Relaxed structures from a DFT study of these cases:
- Pd in place of one Si atom in the top plane of the Ru/Si-terminated CsCl-type RuSi(110) surface
- Pd in place of one Si atom 2.1 Å below the Ru/Si-terminated CsCl-type RuSi(110) surface
- Pd in place of one Si atom 4.2 Å below the Ru/Si-terminated CsCl-type RuSi(110) surface

They can include metastable forms, forms that only their symmetry keeps from distorting, and reference structures, such as a clean host or a free molecule. Many lattices were held, and may come from another functional. Learned potentials proposed many of the starting structures, and made any amorphous part.

A slab (1 Pd, 36 Ru and 35 Si atoms), relaxed in rev-vdW-DF2 with the first 24 atoms held:
72
Lattice="8.7915 0 0 -2.9305 8.2887 0 0 0 23.9" pbc="T T F"
Ru 4.396 0 5.5
Si 1.954 0.691 5.5
Ru -0.488 1.381 5.5
Si 5.861 2.072 5.5
Ru 3.419 2.763 5.5
Si 0.977 3.454 5.5
Ru -1.465 4.144 5.5
Si 4.884 4.835 5.5
Ru 2.442 5.526 5.5
Si 0 6.216 5.5
Ru -2.442 6.907 5.5
Si 3.907 7.598 5.5
Si 0 0 7.572
Ru 6.349 0.691 7.572
Si 3.907 1.381 7.572
Ru 1.465 2.072 7.572
Si -0.977 2.763 7.572
Ru 5.373 3.454 7.572
Si 2.93 4.144 7.572
Ru 0.488 4.835 7.572
Si -1.954 5.526 7.572
Ru 4.396 6.216 7.572
Si 1.954 6.907 7.572
Ru -0.489 7.598 7.572
Ru 4.396 0 9.625
Si 1.955 0.69 9.646
Ru -0.47 1.386 9.625
Si 5.867 2.074 9.643
Ru 3.406 2.757 9.621
Si 0.973 3.454 9.645
Ru -1.465 4.144 9.612
Si 4.888 4.835 9.645
Ru 2.455 5.531 9.622
Si -0.007 6.214 9.643
Ru 6.331 6.901 9.625
Si 3.906 7.598 9.646
Si 0 0 11.72
Ru 6.373 0.695 11.673
Si 3.92 1.391 11.717
Ru 1.484 2.075 11.725
Si 7.818 2.749 11.746
Ru 5.367 3.455 11.659
Si 2.931 4.144 11.709
Ru 0.493 4.833 11.66
Si -1.957 5.539 11.746
Ru 4.377 6.214 11.725
Si 1.941 6.898 11.717
Ru -0.513 7.593 11.672
Ru 4.395 0 13.645
Ru 8.299 1.378 13.746
Ru 3.49 2.798 13.727
Ru 7.325 4.144 13.658
Ru 2.371 5.49 13.728
Ru -2.438 6.911 13.745
Si 1.964 0.69 13.838
Si 5.874 2.075 13.835
Si 0.955 3.46 13.83
Si 4.905 4.828 13.831
Si -0.014 6.212 13.835
Si 3.897 7.598 13.839
Ru 6.204 0.642 15.749
Ru 1.583 2.141 15.738
Ru 4.279 6.148 15.739
Ru -0.344 7.646 15.75
Ru 5.522 3.507 15.784
Ru 0.336 4.779 15.784
Si 3.955 1.513 15.884
Si 2.931 4.144 15.926
Si 1.905 6.773 15.885
Si 7.88 2.492 16.005
Si -2.019 5.796 16.004
Pd 0 0 16.244

A slab (1 Pd, 36 Ru and 35 Si atoms), relaxed in rev-vdW-DF2 with the first 24 atoms held:
72
Lattice="8.7915 0 0 -2.9305 8.2887 0 0 0 23.9" pbc="T T F"
Ru 4.396 0 5.5
Si 1.954 0.691 5.5
Ru -0.488 1.381 5.5
Si 5.861 2.072 5.5
Ru 3.419 2.763 5.5
Si 0.977 3.454 5.5
Ru -1.465 4.144 5.5
Si 4.884 4.835 5.5
Ru 2.442 5.526 5.5
Si 0 6.216 5.5
Ru -2.442 6.907 5.5
Si 3.907 7.598 5.5
Si 0 0 7.572
Ru 6.349 0.691 7.572
Si 3.907 1.381 7.572
Ru 1.465 2.072 7.572
Si -0.977 2.763 7.572
Ru 5.373 3.454 7.572
Si 2.93 4.144 7.572
Ru 0.488 4.835 7.572
Si -1.954 5.526 7.572
Ru 4.396 6.216 7.572
Si 1.954 6.907 7.572
Ru -0.489 7.598 7.572
Si 1.954 0.691 9.643
Ru -0.487 1.383 9.621
Ru 3.421 2.763 9.625
Si 0.976 3.458 9.643
Ru 7.324 4.143 9.621
Si 4.884 4.835 9.643
Ru 2.445 5.527 9.621
Si 0.001 6.211 9.643
Ru 6.347 6.907 9.624
Ru 1.464 8.288 9.621
Si 5.854 2.066 9.652
Si 3.914 7.604 9.652
Ru 6.349 0.691 11.677
Ru 1.457 2.105 11.665
Si 7.802 2.773 11.723
Ru 5.375 3.454 11.685
Si 2.934 4.163 11.724
Ru 0.488 4.834 11.687
Si 6.835 5.506 11.724
Ru 4.394 6.218 11.684
Si 1.966 6.896 11.722
Ru -0.481 7.564 11.666
Si 0.021 0.011 11.769
Si 3.887 1.369 11.769
Ru 8.235 1.411 13.741
Ru 3.457 2.825 13.739
Ru -1.459 4.148 13.738
Ru 2.436 5.52 13.737
Ru 6.311 6.842 13.74
Ru 1.533 8.257 13.742
Pd 1.953 0.69 13.841
Si 0.984 3.43 13.848
Si -0.007 6.237 13.847
Si 5.864 2.083 13.857
Si 4.884 4.834 13.857
Si 3.904 7.584 13.858
Ru 6.35 0.689 15.806
Ru 5.378 3.456 15.803
Ru 0.489 4.834 15.785
Ru 4.39 6.209 15.804
Si 0.027 0.014 15.891
Si 3.88 1.364 15.891
Ru 1.445 2.153 15.855
Ru -0.468 7.514 15.854
Si 7.8 2.773 16.009
Si 2.933 4.168 15.995
Si 6.835 5.499 15.995
Si 1.969 6.895 16.009

A slab (1 Pd, 36 Ru and 35 Si atoms), relaxed in rev-vdW-DF2 with the first 24 atoms held:
72
Lattice="8.7915 0 0 -2.9305 8.2887 0 0 0 23.9" pbc="T T F"
Ru 4.396 0 5.5
Si 1.954 0.691 5.5
Ru -0.488 1.381 5.5
Si 5.861 2.072 5.5
Ru 3.419 2.763 5.5
Si 0.977 3.454 5.5
Ru -1.465 4.144 5.5
Si 4.884 4.835 5.5
Ru 2.442 5.526 5.5
Si 0 6.216 5.5
Ru -2.442 6.907 5.5
Si 3.907 7.598 5.5
Si 0 0 7.572
Ru 6.349 0.691 7.572
Si 3.907 1.381 7.572
Ru 1.465 2.072 7.572
Si -0.977 2.763 7.572
Ru 5.373 3.454 7.572
Si 2.93 4.144 7.572
Ru 0.488 4.835 7.572
Si -1.954 5.526 7.572
Ru 4.396 6.216 7.572
Si 1.954 6.907 7.572
Ru -0.489 7.598 7.572
Ru 4.395 0 9.635
Ru 8.298 1.381 9.623
Ru 3.427 2.729 9.584
Ru -1.465 4.144 9.616
Ru 2.434 5.56 9.584
Ru -2.437 6.907 9.622
Si 1.954 0.678 9.654
Si 5.867 2.064 9.653
Si 0.996 3.463 9.686
Si 4.865 4.826 9.686
Si -0.007 6.225 9.653
Si 3.907 7.611 9.654
Si 0 -0.001 11.748
Ru 6.337 0.685 11.706
Si 3.897 1.407 11.744
Ru 1.407 2.016 11.721
Si 7.804 2.749 11.75
Ru 5.45 3.442 11.72
Pd 2.931 4.144 11.721
Ru 0.411 4.848 11.719
Si -1.942 5.539 11.75
Ru 4.454 6.274 11.721
Si 1.964 6.882 11.744
Ru -0.477 7.604 11.706
Ru 4.396 0 13.751
Ru 8.277 1.371 13.764
Ru 3.425 2.711 13.813
Si 0.996 3.464 13.843
Ru -1.462 4.142 13.781
Si 4.866 4.824 13.843
Ru 2.437 5.577 13.813
Ru -2.415 6.912 13.764
Si 1.948 0.673 13.869
Si 5.868 2.064 13.873
Si -0.005 6.224 13.873
Si 3.913 7.614 13.87
Ru 6.336 0.686 15.815
Ru 1.428 2.063 15.796
Ru 5.369 3.457 15.804
Ru 0.494 4.832 15.805
Ru 4.434 6.225 15.797
Ru -0.474 7.603 15.815
Si 0 0 15.973
Si 3.895 1.392 15.955
Si 7.801 2.78 15.967
Si 2.931 4.144 15.975
Si -1.939 5.509 15.966
Si 1.967 6.898 15.954
